hexagonal MoP (No. 187), decohesion between adjacent (0001) planes, WC-type by DFT-r2SCAN (remark: this method missed its lab check; leaves out plastic flow and lattice trapping) -> Griffith fracture toughness K_Ic 1.50 MPa m^0.5
cubic NbC (No. 225), decohesion between adjacent (211) planes by DFT-r2SCAN (remark: this method missed its lab check; may depend on the slab's thickness; r2SCAN probably overstates the clean faces' magnetism; leaves out plastic flow and lattice trapping) -> lowest mode-I Griffith critical stress intensity K$_{G}$ among all crack-front directions 1.75 MPa m^0.5, Griffith fracture toughness K_Ic (max. over crack front orientations) 1.78 MPa m^0.5
rhombohedral LiTaO$_{3}$ (No. 161), decohesion between adjacent (11$\bar{2}$0) planes, LiNbO$_{3}$-type by DFT-r2SCAN (remark: this method missed its lab check; may depend on the slab's thickness; the slab may have begun to change phase, so it may depend on the thickness; leaves out plastic flow and lattice trapping) -> lowest mode-I Griffith critical stress intensity K$_{G}$ among all crack-front directions 0.81 MPa m^0.5, Griffith fracture toughness K_Ic (max. over crack front orientations) 0.83 MPa m^0.5
cubic Al$_{3}$Sc (No. 221), decohesion between adjacent (100) planes, L12 structure by DFT-r2SCAN (remark: this method missed its lab check; leaves out plastic flow and lattice trapping) -> Griffith fracture toughness K_Ic 0.76 MPa m^0.5
hexagonal GaN (No. 186), decohesion between adjacent (11$\bar{2}$0) planes, B4 structure by DFT-r2SCAN (remark: this method missed its lab check; leaves out plastic flow and lattice trapping) -> lowest mode-I Griffith critical stress intensity K$_{G}$ among all crack-front directions 1.08 MPa m^0.5, Griffith fracture toughness K_Ic (max. over crack front orientations) 1.10 MPa m^0.5
hexagonal AlN (No. 186), decohesion between adjacent (11$\bar{2}$0) planes, B4 structure by DFT-r2SCAN (remark: this method missed its lab check; leaves out plastic flow and lattice trapping) -> lowest mode-I Griffith critical stress intensity K$_{G}$ among all crack-front directions 1.34 MPa m^0.5, Griffith fracture toughness K_Ic (max. over crack front orientations) 1.36 MPa m^0.5
cubic RuAl (No. 221), decohesion between adjacent (310) planes by DFT-r2SCAN (remark: this method missed its lab check; r2SCAN probably overstates the clean faces' magnetism; leaves out plastic flow and lattice trapping) -> lowest mode-I Griffith critical stress intensity K$_{G}$ among all crack-front directions 1.28 MPa m^0.5, Griffith fracture toughness K_Ic (max. over crack front orientations) 1.30 MPa m^0.5
Si3N4 (P63/m), cleavage on the (11-20) plane, β-Si3N4-type structure by DFT-r2SCAN (remark: this method missed its lab check; leaves out plastic flow and lattice trapping) -> lowest mode-I Griffith critical stress intensity K$_{G}$ among all crack-front directions 1.23 MPa m^0.5, Griffith fracture toughness K_Ic (max. over crack front orientations) 1.26 MPa m^0.5